Calculated properties

Calculations on a N dopant on an O site in alpha-Al2O3 [R-3c] (total magnetic moment 1 μB for q = 0 and 0 μB for q = -1) with HSE06 (remark: such values missed their lab check) yield a luminescence band width at 0 K for capture of an electron by the defect with charge 0 of 0.80 eV and a photoluminescence linewidth at 0 K for recombination of a valence-band hole with the defect in charge state -1 of 0.78 eV.
Calculations on a defect pair of a Sn dopant on a Hf site and a Ta dopant on a Hf site in baddeleyite-type HfO2 (total magnetic moment 1 μB for q = -2 and 2 μB for q = -3) with HSE06 (remark: the pair isn't bound at some charges; the host also self-traps holes; such values missed their lab check) yield a photoluminescence linewidth at 0 K for recombination of a valence-band hole with the defect in charge state -3 of 0.50 eV.
With HSE06, we obtain for a Sb dopant on a N site in w-AlN (total magnetic moment 3 μB for q = +3 and 2 μB for q = +2) (remark: the spin is unsure; such values missed their lab check) a luminescence band width at 0 K for capture of an electron by the defect with charge +3 of 0.50 eV.